Calculated properties

Formula & Space group & System & Theory & Remark & Result & measured \\
\hline
Pm$\bar{3}$m MgAu(100)/Fm$\bar{3}$m MgO(100) & - & - & r²SCAN+rVV10 with HSE06 band edges & this method failed a lab check: a barrier's change between two metals on one substrate & electron barrier 4.09 eV; hole barrier 2.61 eV & - \\
D022 titanium trialuminide & - & - & DFT-r2SCAN & - & energy of formation -0.43 eV per atom & formation enthalpy = -0.369 eV/atom \\
P42/mnm MoO2(100) on Pm-3m SrTiO3(100) & - & - & r²SCAN+rVV10 & this method failed a lab check: work of separation & work of separation 1.07 J/m² & - \\
Fm$\bar{3}$m Ni(100)/P4/mmm MnGa(001) stack & - & - & r²SCAN+rVV10 & - & work of separation 4.89 J/m²; shortest distance across 2.35 Å & - \\
R$\bar{3}$m Ba$_3$V$_2$O$_8$(01$\bar{1}$2)/Pnma MoO$_3$(100) stack & - & - & r²SCAN+rVV10 & - & work of separation 0.302 J/m²; shortest distance across 2.59 Å; interface dipole -0.895 eV & - \\
Be5Zn7P8 & P-4m2 & - & DFT-r2SCAN & - & density 3.86 g/cm³; cohesive energy 3.08 eV/atom & - \\
I$\bar{4}$2d ZnGeAs$_2$(110)/Fd$\bar{3}$m Ge(110) & - & - & r²SCAN+rVV10 with HSE06 band edges & - & valence offset (film less substrate) -0.467 eV; conduction offset (film less substrate) -0.117 eV & - \\
2D heterostructure MoO$_3$/WSi$_2$N$_4$ & - & - & HSE06 with r²SCAN's spin-orbit shift & unreliable, as it has next to no gap & calculated lower sheet's gap 2.73 eV; calculated upper sheet's gap 3.04 eV & - \\
F$\bar{4}$3m InAs(110)/R$\bar{3}$m SrCN$_2$(11$\bar{2}$0) stack & - & - & r²SCAN+rVV10 & - & work of separation 0.772 J/m²; shortest distance across 2.28 Å; interface dipole 1.79 eV & - \\
Pnma MoO$_3$(100)/F$\bar{4}$3m ZnSe(110) stack & - & - & r²SCAN+rVV10 & - & work of separation 0.277 J/m²; shortest distance across 2.15 Å; interface dipole 0.398 eV & - \\
Fm-3m Al(100) on P63mc PbI2(0001) [4H polytype] & - & - & r²SCAN+rVV10 & - & shortest distance across 3.65 Å; interface dipole 0.138 eV & - \\
Fm$\bar{3}$m CaSe(100)/F$\bar{4}$3m CdS(100) & - & - & r²SCAN+rVV10 with HSE06 band edges & - & valence offset (film less substrate) 0.320 eV; conduction offset (film less substrate) 1.06 eV & - \\
I4/mcm Zr$_2$Si(101)/P6$_3$mc AlN(11$\bar{2}$0) stack, lattice match 2 & - & - & r²SCAN+rVV10 & - & shortest distance across 2.10 Å; interface dipole -0.440 eV & - \\
P4$_2$/mnm IrO$_2$(100)/Pna2$_1$ MgGeN$_2$(010) stack & - & - & r²SCAN+rVV10 & - & shortest distance across 1.78 Å; interface dipole 1.43 eV & - \\
monolayer BiOCl on In(101) & - & - & r²SCAN+rVV10 & - & unrelaxed work of separation 0.285 J/m²; spacing 3.29 Å; work function of the contact 3.93 eV; change of vacuum level on adding the sheet 0.413 eV & - \\
Fm-3m NaBr(100) on F-43m GaSb(100), fit 2 & - & - & r²SCAN+rVV10 & - & work of separation 0.362 J/m²; shortest distance across 3.16 Å; interface dipole -0.924 eV & - \\
Ta2Ni2RuSi & Cmcm & - & DFT-r2SCAN & - & shear modulus 120 GPa; Young's modulus 311 GPa & - \\
P6$_3$/mmc Nd(0001)/P6$_3$mc AlN(10$\bar{1}$0) stack & - & - & r²SCAN+rVV10 & - & shortest distance across 2.54 Å; interface dipole -0.219 eV & - \\
Fm$\bar{3}$m NaF(100)/P$\bar{4}$m2 HgCdTe$_2$(001) [zincblende (100)] & - & - & r²SCAN+rVV10 with HSE06 band edges & - & valence offset (film less substrate) -3.81 eV; conduction offset (film less substrate) 4.59 eV & - \\
Fm-3m SrF2(110) on Fd-3m CoCr2O4(110) & - & - & r²SCAN+rVV10 with HSE06 band edges & - & valence offset (film less substrate) -3.60 eV; conduction offset (film less substrate) 1.62 eV & - \\
Fm$\bar{3}$m MgS(100)/Pcca BiGaO$_3$(001) & - & - & r²SCAN+rVV10 with HSE06 band edges & - & valence offset (film less substrate) 1.15 eV; conduction offset (film less substrate) 2.04 eV & - \\
C2/m Ga$_4$GeO$_8$(20$\bar{1}$)/R$\bar{3}$ CaPtF$_6$(12$\bar{3}$2) stack, lattice match 2 & - & - & r²SCAN+rVV10 & - & work of separation 0.645 J/m²; shortest distance across 2.06 Å; interface dipole 1.17 eV & - \\
Fm-3m Ag(111) on Fm-3m Li2Te(111) & - & - & r²SCAN+rVV10 & - & shortest distance across 2.62 Å; interface dipole 1.48 eV & - \\
Hg$_{0.4375}$Zn$_{0.4375}$Cd$_{0.125}$Te/Hg$_{0.375}$Cd$_{0.625}$S$_{0.3125}$Te$_{0.6875}$ heterostructure, coherently strained to (110)-oriented CdTe & - & - & HSE06 + SOC & - & electron barrier from the first layer into the second -0.329 eV; hole barrier from the first layer into the second 0.178 eV; calculated first layer's gap 0.498 eV; calculated second layer's gap 0.347 eV & - \\
F$\bar{4}$3m GaAs(110)/Fd$\bar{3}$m La$_2$Hf$_2$O$_7$(110) stack & - & - & r²SCAN+rVV10 & - & work of separation 0.807 J/m²; shortest distance across 1.92 Å; interface dipole 1.77 eV & - \\
W2Be & I4/mcm & partner: MgO(001), face: (0 0 1) & a learned potential, on a structure that it relaxed and DFT didn't & - & work of adhesion to MgO(001) by a learned potential, on a structure that it relaxed and DFT didn't 1.63 J/m² & - \\
P42/mnm IrO2(100) on Fm-3m CaO(100) & - & - & r²SCAN+rVV10 & - & shortest distance across 2.39 Å; interface dipole 1.73 eV & - \\
Cr(110)/LiTaO$_3$(10$\bar{1}$0) interface & - & - & r²SCAN+rVV10 & - & spacing 1.53 Å & - \\
I4/m Ba$_2$CaWO$_6$(101)/P6$_3$/mmc MoTe$_2$(0001) stack & - & - & r²SCAN+rVV10 & - & work of separation 0.432 J/m²; shortest distance across 3.20 Å; interface dipole -0.697 eV & - \\
cubic V-Cr-Fe compound V$_2$CrFe & Fm$\bar{3}$m, #225 & - & DFT-r2SCAN & - & shear modulus 96 GPa; Young's modulus 224 GPa & - \\
monoclinic Nb-W compound NbW$_9$ & P2/m, #10 & partner: Zn(0001) & r²SCAN+rVV10 & - & work of adhesion to Zn(0001) by r2SCAN+rVV10 3.97 J/m²; wetting ratio with Zn(0001) by r2SCAN+rVV10 3.34 & - \\
a-ZrO$_2$ covered by La$_3$Au & - & - & DFT-r2SCAN & a learned potential made the glass; this method failed a lab check: effective work function on HfO₂ & effective work function 3.56 eV & - \\